First-principles data

| crystal | symmetry | theory | result |
|---|---|---|---|
| NaAsF4 | P21/c | r2SCAN+rVV10 | in-plane effective electron mass m*e,∥ 2.3 m_e; electron effective mass for density of states calculations 5.2 m_e; NC (300 K) 3e+20 cm^-3; ΔE to next CB 0.00 eV; mh 4.6 m_e; effective mass of holes within the layers 4.4 m_e |
| ZrSeS2 | P21/m | r2SCAN+rVV10 | in-plane effective electron mass m*e,∥ 0.58 m_e; electron effective mass for density of states calculations 1.2 m_e; NC (300 K) 3.2e+19 cm^-3; ΔE to next CB 0.40 eV; mh 0.51 m_e; effective mass of holes within the layers 0.35 m_e |
| CuS₂Cl | P2₁/c | r2SCAN+rVV10 | in-plane effective electron mass m*e,∥ 1.4 m_e; electron effective mass for density of states calculations 2.3 m_e; NC (300 K) 8.7e+19 cm^-3; ΔE to next CB 0.00 eV; mh 1.6 m_e; effective mass of holes within the layers 1.1 m_e |
| LuPoBr | Pmmn | r2SCAN+rVV10 | in-plane effective electron mass m*e,∥ 0.54 m_e; electron effective mass for density of states calculations 1.3 m_e; NC (300 K) 3.6e+19 cm^-3; ΔE to next CB 0.00 eV; mh 0.36 m_e; effective mass of holes within the layers 0.25 m_e |
| Au2SeBr3 | P-1 | r2SCAN+rVV10 | in-plane effective electron mass m*e,∥ 0.39 m_e; electron effective mass for density of states calculations 1.9 m_e; NC (300 K) 6.7e+19 cm^-3; ΔE to next CB 0.46 eV; mh 0.77 m_e; effective mass of holes within the layers 0.61 m_e |
| LiI·2H₂O | P1̄ | r2SCAN+rVV10 | in-plane effective electron mass m*e,∥ 0.40 m_e; electron effective mass for density of states calculations 0.39 m_e; NC (300 K) 6.2e+18 cm^-3; ΔE to next CB 1.48 eV; mh 5.1 m_e; effective mass of holes within the layers 7.1 m_e |
| Ca₂(O₂)Cl₂ | C2/m | r2SCAN+rVV10 | in-plane effective electron mass m*e,∥ 0.90 m_e; electron effective mass for density of states calculations 7.5 m_e; NC (300 K) 5.1e+20 cm^-3; ΔE to next CB 2.28 eV; mh 2.8 m_e; effective mass of holes within the layers 1.9 m_e |
| CuHgSCl | Pmma | r2SCAN+rVV10 | in-plane effective electron mass m*e,∥ 0.41 m_e; electron effective mass for density of states calculations 0.39 m_e; NC (300 K) 6.2e+18 cm^-3; ΔE to next CB 0.70 eV; mh 1.1 m_e; effective mass of holes within the layers 0.76 m_e |
| RbHC₄O₄Cl₆ | C2/c | r2SCAN+rVV10 | in-plane effective electron mass m*e,∥ 2.5 m_e; electron effective mass for density of states calculations 2.9 m_e; NC (300 K) 1.3e+20 cm^-3; ΔE to next CB 0.03 eV; mh 4.0 m_e; effective mass of holes within the layers 3.6 m_e |
| NiS₆F₂ | C2/m | r2SCAN+rVV10 | in-plane effective electron mass m*e,∥ 5.8 m_e; electron effective mass for density of states calculations 9.0 m_e; NC (300 K) 6.8e+20 cm^-3; CB1–CB2 separation within the CBM spin channel 0.10 eV; mh 1.9 m_e; effective mass of holes within the layers 1.6 m_e |
| Au₃Sb₂F₁₈ | P2₁/c | r2SCAN+rVV10 | in-plane effective electron mass m*e,∥ 11 m_e; electron effective mass for density of states calculations 13 m_e; NC (300 K) 1.2e+21 cm^-3; CB1–CB2 separation within the CBM spin channel 0.51 eV; valence-band density-of-states effective mass 20 m_e; hole effective density of states (Nv) at 300 K 2.2e+21 cm^-3 |
| Th(C2O4)2·2H2O | C2/c | r2SCAN+rVV10 | in-plane effective electron mass m*e,∥ 8.9 m_e; electron effective mass for density of states calculations 13 m_e; NC (300 K) 1.2e+21 cm^-3; ΔE to next CB 0.00 eV; mh 6.7 m_e; effective mass of holes within the layers 6.2 m_e |
| HoTe₂O₅Cl | P1̄ | r2SCAN+rVV10 | in-plane effective electron mass m*e,∥ 0.68 m_e; electron effective mass for density of states calculations 1.0 m_e; NC (300 K) 2.5e+19 cm^-3; ΔE to next CB 0.08 eV; mh 1.1 m_e; effective mass of holes within the layers 0.73 m_e |
| NiICl | C2/m | r2SCAN+U+rVV10 | in-plane effective electron mass m*e,∥ 2.4 m_e; electron effective mass for density of states calculations 9.0 m_e; NC (300 K) 6.8e+20 cm^-3; CB1–CB2 separation within the CBM spin channel 0.00 eV; mh 0.79 m_e; effective mass of holes within the layers 0.52 m_e |
| tin fluoride (SnF₄) | P2₁/c | r2SCAN+rVV10 | in-plane effective electron mass m*e,∥ 0.62 m_e; electron effective mass for density of states calculations 0.63 m_e; NC (300 K) 1.2e+19 cm^-3; ΔE to next CB 3.73 eV; mh 8.7 m_e; effective mass of holes within the layers 9.1 m_e |
| C₁₄H₁₁O₄Rb | C2/c | r2SCAN+rVV10 | in-plane effective electron mass m*e,∥ 2.8 m_e; electron effective mass for density of states calculations 3.8 m_e; NC (300 K) 1.8e+20 cm^-3; ΔE to next CB 0.00 eV; mh 2.8 m_e; effective mass of holes within the layers 1.9 m_e |